Computed values

1. BaLuYSn2Se (Pmmn, orthorhombic): r2SCAN+rVV10 crystal density 6.82 g/cm3, energy relative to competing phases 70 meV atom⁻¹, cohesive energy per atom 4.74 eV atom⁻¹, total density of states (TDOS) at EF 0.37 per eV per atom
2. Pt3Ge2 (Ibam, orthorhombic): DFT (r2SCAN) crystal density 14.56 g/cm3, energy relative to competing phases 91 meV atom⁻¹, cohesive energy per atom 5.31 eV atom⁻¹, total density of states (TDOS) at EF 0.40 per eV per atom
3. Ti3Si21N32 (P-6, hexagonal): hybrid DFT (HSE06) crystal density 3.26 g/cm3, energy relative to competing phases 55 meV atom⁻¹
4. HeNi4P12 (Im-3, cubic): DFT (r2SCAN) crystal density 4.26 g/cm3, cohesive energy per atom 3.79 eV atom⁻¹, total density of states (TDOS) at EF 0.443 per eV per atom
5. BeGaPSe (R3m, rhombohedral): r2SCAN+rVV10 crystal density 4.17 g/cm3, energy relative to competing phases 49 meV atom⁻¹, cohesive energy per atom 3.97 eV atom⁻¹
6. Nd2Re3B6 (C2/c, monoclinic): DFT (r2SCAN) crystal density 11.06 g/cm3, energy relative to competing phases -40 meV atom⁻¹, total density of states (TDOS) at EF 0.40 per eV per atom
7. Sn31MoSe32 (Cm, monoclinic): r2SCAN+rVV10 crystal density 6.09 g/cm3, energy relative to competing phases 42 meV atom⁻¹, cohesive energy per atom 3.57 eV atom⁻¹, total density of states (TDOS) at EF 0.00 per eV per atom
8. PbSe2O5 (P21/c): r2SCAN+rVV10 crystal density 6.05 g/cm3, energy relative to competing phases -18 meV atom⁻¹, cohesive energy per atom 3.87 eV atom⁻¹; vs measured: PbSe2O5 (monoclinic): density = 5.93 g/cm³ (X-ray diffraction)
9. Hg4TeSeS2 (I-42m, tetragonal): r2SCAN+rVV10 crystal density 7.79 g/cm3, energy relative to competing phases 45 meV atom⁻¹, cohesive energy per atom 1.97 eV atom⁻¹, total density of states (TDOS) at EF 0.01 per eV per atom
10. ScNi6Ge4 (P-6m2, hexagonal): DFT (r2SCAN) crystal density 7.96 g/cm3, energy relative to competing phases -3 meV atom⁻¹, cohesive energy per atom 4.76 eV atom⁻¹, total density of states (TDOS) at EF 0.53 per eV per atom
11. Mn16O48AtCl15 (Pm, monoclinic): HSE06+D3 crystal density 2.78 g/cm3
12. SrNbO3 (P21/c): DFT (r2SCAN) crystal density 5.74 g/cm3, energy relative to competing phases 160 meV atom⁻¹, cohesive energy per atom 6.28 eV atom⁻¹